| Crystal | Space group | Theory | Shear modulus G [GPa] | E-modulus [GPa] | Poisson's ratio | Volumetric mass density [g/cm³] | Hydrostatic bulk modulus [GPa] | A^U |
|---|---|---|---|---|---|---|---|---|
| InGaTeO6 | P-31c | DFT-r2SCAN | 83.6 | 217 | 0.29 | 6.59 | 171 | 0.17 |
| PdPtBi$_{2}$ | P-3m1 | DFT-r2SCAN | 28.1 | 77.6 | 0.38 | 13.1 | 107 | 0.27 |
| C$_{13}$H$_{11}$NSSe | P-1 | r2SCAN+rVV10 | 5.7 | 14.9 | 0.30 | 1.72 | 11.5 | 5.7 |
| TiMnSi | Pnma | DFT-r2SCAN | 99.3 | 237 | 0.19 | 5.12 | 130 | 0.28 |